Simulation summary

Task: estimate the DFT (r2SCAN) result for ordered Ti2Sn0.5Si0.5N (P-6m2).
Answer: calculated band gap with SOC 0.00 eV

Q: What does DFT (r2SCAN) give for Hf3Zr3FeSn2 (P-62m)?
A: The g(E_F) is 0.76 per eV per atom.

Task: estimate the DFT (r2SCAN) result for Ti4FeIr3 (I4/mmm).
Answer: g(E_F) 0.49 per eV per atom

Q: What does DFT (r2SCAN) give for MoNiB (Pnma)?
A: The C_abs/V of a small sphere in water (400–700 nm) is 10 μm²/μm³ and the C_abs/V of a small sphere in water (700–1350 nm) is 3.4 μm²/μm³.

Task: estimate the DFT (r2SCAN) result for Cu3Ni3Se8 (R-3m).
Answer: Cu 3d PDOS per atom integrated over occupied states 9.6, E_F-referenced center of mass of the occupied Cu 3d partial DOS -3.05 eV, Ni 3d PDOS per atom integrated over occupied states 8.6, E_F-referenced center of mass of the occupied Ni 3d partial DOS -2.74 eV, Se 4p PDOS per atom integrated over occupied states 4.5 and E_F-referenced center of mass of the occupied Se 4p partial DOS -3.69 eV

Task: estimate the hybrid DFT (HSE06) result for Li5Mn2Fe3O10 (P-1).
Answer: calculated VBM–CBM gap 2.64 eV

Task: estimate the hybrid DFT (HSE06) result for C7H7N3O3 (Pmn2_1).
Answer: calculated direct band gap 3.42 eV and calculated band gap with SOC 3.42 eV

Task: estimate the DFT (r2SCAN) result for Ca2In (P6_3/mmc).
Answer: color coordinate L* 82, CIE 1976 a* coordinate -3, CIELAB b* 9 and CIELAB chroma C* 10